Computed values

[r2SCAN] MgGa2TeO6 in C2/c, at 600 K: phonon thermal conductivity in the a direction inside one 100 nm grain = 2.8 W/m·K, κL along b in a single 100 nm grain = 2.3 W/m·K, c-axis κph within one 100 nm crystallite = 3.8 W/m·K